{"formula": "TaPt6In", "sg": "P4/mmm, No. 123", "xc": "r²SCAN", "remark": "metallic, and in good metals electrons carry most of the heat", "bulk-to-shear modulus ratio": 2.60, "longitudinal sound velocity [km/s]": 4.37, "shear-wave speed c_s [km/s]": 2.20, "Debye-averaged speed of sound [km/s]": 2.47, "Debye temperature θ_D [K]": 293, "κ_ph,min [W/(m K)]": 0.77}
{"formula": "Zr2VPd4As4", "sg": "Pm, No. 6", "xc": "r²SCAN", "remark": "metallic, and in good metals electrons carry most of the heat", "bulk-to-shear modulus ratio": 2.38, "longitudinal sound velocity [km/s]": 4.96, "shear-wave speed c_s [km/s]": 2.57, "Debye-averaged speed of sound [km/s]": 2.88, "Debye temperature θ_D [K]": 330, "κ_ph,min [W/(m K)]": 0.83}
{"formula": "YRuGa4", "sg": "Pmma", "xc": "r²SCAN", "remark": "metallic, and in good metals electrons carry most of the heat", "bulk-to-shear modulus ratio": 2.00, "longitudinal sound velocity [km/s]": 4.92, "shear-wave speed c_s [km/s]": 2.70, "Debye-averaged speed of sound [km/s]": 3.01, "Debye temperature θ_D [K]": 343, "κ_ph,min [W/(m K)]": 0.84}
{"formula": "SrPdPtGa2", "sg": "P4/nmm", "xc": "r²SCAN", "remark": "metallic, and in good metals electrons carry most of the heat", "bulk-to-shear modulus ratio": 4.29, "longitudinal sound velocity [km/s]": 3.82, "shear-wave speed c_s [km/s]": 1.61, "Debye-averaged speed of sound [km/s]": 1.82, "Debye temperature θ_D [K]": 201, "κ_ph,min [W/(m K)]": 0.54}